Simulation summary

ordered Mg$_{2}$Sn$_{0.5}$Si$_{0.5}$O$_{4}$ (space group P3m1, trigonal) | PBEsol (remark: without LO-TO splitting) | maximum zone-center phonon frequency (no LO-TO splitting): 886 cm^-1
gold cadmium tin telluride (Au$_{2}$CdSnTe$_{4}$) (space group I-42m, tetragonal) | PBEsol (remark: without LO-TO splitting) | maximum zone-center phonon frequency (no LO-TO splitting): 170 cm^-1
sodium oxide (NaO$_{3}$) (space group P2$_{1}$, monoclinic), at 5 GPa | PBEsol (remark: without LO-TO splitting) | maximum zone-center phonon frequency (no LO-TO splitting): 1079 cm^-1
chromium tin germanide (Cr$_{3}$SnGe$_{2}$) (space group P6/mmm, hexagonal) | r²SCAN (remark: without LO-TO splitting) | maximum zone-center phonon frequency (no LO-TO splitting): 369 cm^-1